First-principles data

Calculations on SrSeO$_3$(001) [P2$_1$/m] (18.7 Å film) with PBEsol+D3(BJ) (remark: doubtful: it includes the strain energy of another functional's geometry) yield a surface energy γ of 0.53 J m-2.
Calculations on Cs$_2$GeBrCl$_4$I [I4mm] with PET-OMat-S (machine-learned potential) yield a V/N of 36.2 A^3/atom.
With LAK, we obtain for a neutral Fr monovacancy in FrPbF$_3$ [R3c] (30-atom cell) (remark: doubtful: the moment doesn't fit the electron count, so bands are partly filled on this k-mesh) a calculated largest eigenvalue gap in the neighborhood of the Fermi level of 3.082 eV and a calculated energy of the lowest unoccupied state relative to the highest occupied state of 0.000 eV.
With r²SCAN, we obtain for In3Ga3N3PAs2 [P1] an average distance from Ga to the nearest atom of 2.053 Å.
Calculations on a neutral Ge-on-Ca antisite in Ca2Cu4ZnGe3 [P-4m2] (30-atom cell, from the pure elements) with r²SCAN yield an E$_{form}$ of 3.36 eV.
With PBEsol, we obtain for a neutral N monovacancy (5-fold site) in Mg$_3$MnN$_3$ [Cmcm] (28-atom cell, from the pure elements) (remark: doubtful: it includes the strain energy of another functional's geometry) an E$_{form}$ of 3.30 eV.
Calculations on neutral B at an interstitial site in SrMg$_6$Al$_2$ [P4/mmm] (72-atom cell) with HSE06 yield a mean density of states in a window of roughly ±0.4 eV centred on E$_F$ of 0.358 states/eV per atom.
Calculations on P substituting for Te in InGaSTe [P$\bar{6}$m2] (1 in 8) with r2SCAN+rVV10 yield a ΔE$_{sub}$ of 0.81 eV.
Calculations on a neutral Ge interstitial in Y$_2$Pt$_4$Ge$_3$Si [P$\bar{4}$m2] (30-atom cell) with r²SCAN yield a mean density of states in a window of roughly ±0.4 eV centred on E$_F$ of 0.335 states/eV per atom.
With HSE12s+SOC, we obtain for WIr$_2$Al(110) [P4/mmm] (10.0 Å film) (remark: doubtful: it includes the strain energy of another functional's geometry) a surface energy γ of 3.25 J m-2.
With r²SCAN, we obtain for a (10$\bar{1}$1)-oriented slab of Ta$_5$Nb$_2$Ni$_6$ (about 8 Å thick (on the ordered crystal's own axes), with Mo for the outermost Nb) a WF of 4.49 eV.
Calculations on the (001) surface of CaCu2In [Pmma] (21.5 Å film) with PBEsol+D3(BJ) yield a mean density of states in a window of roughly ±0.2 eV centred on E$_F$ of 0.510 states/eV per atom.
Calculations on a two-dimensional crystal of HfZrSe$_3$Te [C2/m] (2 layers) with HSE06+D3 yield a calculated smallest direct gap of 0.546 eV.
Calculations on GeSiCSn [Cm] with r²SCAN yield a mean density of states in a window of roughly ±0.4 eV centred on E$_F$ of 0.034 states/eV per atom.
With HISS, we obtain for a (001)-oriented slab of WCr (about 12 Å thick) a mean density of states in a window of roughly ±0.2 eV centred on E$_F$ of 0.615 states/eV per atom.
Calculations on the (11-20) surface of Hf2ZrTiN4 [R-3m] (7.9 Å film) with r²SCAN yield an average nearest-neighbor distance ⟨d$_{NN}$⟩ of 2.112 Å, a film thickness t from the outermost nuclear positions of 6.628 Å and a shortest interatomic distance of 1.984 Å.
With r²SCAN, we obtain for a neutral B monovacancy in Ca$_3$BPO$_3$ [P6$_3$/mmc] (48-atom cell) a maximum atom-resolved spin moment of 0.631 Bohr magnetons.
Calculations on CoAuIn [P3m1] with HSE06 yield a net spin moment of 0.61 μB/atom.
With PET-MAD-S 1.6+D3(BJ) (machine-learned potential), we obtain for tetragonal perovskite SnTiO$_3$ an elastic tensor component C$_{44}$ of 31.23 GPa, a ν (Hill average) of 0.246, a longitudinal wave velocity of the polycrystalline aggregate of 4.594 km s⁻¹, a S-wave velocity of the polycrystalline material of 2.667 km s⁻¹ and a θ$_D$^el of 374.1 K.
With PBEsol+SOC, we obtain for UBC [Cmcm] (remark: doubtful: it includes the strain energy of another functional's geometry) a formation energy of -0.50 eV/atom.
Calculations on Au$_2$Ag$_7$PdSn$_2$ [Cm] with HSE06 yield a calculated E$_{gap}$ of 0.00 eV.
Calculations on the (010) surface of Cd2HgTe3 [Cc] (6.9 Å film) with optB88-vdW yield an ionization potential of 5.31 eV.
Calculations on a neutral As vacancy (site 2 of 4) in Ga6NAs4Sb [Cm] (36-atom cell, from the pure elements) with PET-MAD-S 1.6 (machine-learned potential) yield an E$_{form}$ of 2.04 eV.
With PET-OMat-S (machine-learned potential), we obtain for LaNi$_2$In(11$\bar{2}$0) [P6$_3$/mmc] (11.0 Å film) a surface energy γ of 1.07 J m-2.
With PET-MAD-S 1.6 (machine-learned potential), we obtain for Be$_2$HgZnSeTe$_3$ [Pmm2] a formation energy of -0.47 eV/atom.
With LDA, we obtain for the (11-20) surface of ScZrN2 [R-3m] (11.2 Å film) a WF of 3.00 eV.
Calculations on ZrMoSi(001) [Pnma] (4.1 Å film) with PBEsol yield a mean density of states in a window of roughly ±0.2 eV centred on E$_F$ of 0.969 states/eV per atom.
With PBEsol, we obtain for a neutral Zn vacancy in VRu2Zn [P4/mmm] (32-atom cell, from the pure elements) an E$_{form}$ of 2.75 eV.
Calculations on AgAuAsPO$_4$ [Pm] with OFR2 (remark: doubtful: it includes the strain energy of another functional's geometry) yield a mixing enthalpy with respect to Pm AgAuP$_2$O$_4$ and Pm AgAuAs$_2$O$_4$ of 12.75 meV/atom.
Calculations on Ca$_5$AuZn$_4$(110) [P4/mmm] (10.2 Å film) with SG4 yield a mean density of states in a window of roughly ±0.2 eV centred on E$_F$ of 0.847 states/eV per atom.
Calculations on Pb substituting for Tl in Cs$_2$TlVSe$_4$ [I$\bar{4}$2m] (1 in 4) with r²SCAN yield a net spin magnetization integrated over the cell of 1 Bohr magnetons and a maximum atom-resolved spin moment of 0.698 Bohr magnetons.
Calculations on a two-dimensional crystal of InNbO$_3$ [R$\bar{3}$] (4 layers) with r²SCAN yield a conduction band minimum below the vacuum level of 3.44 eV.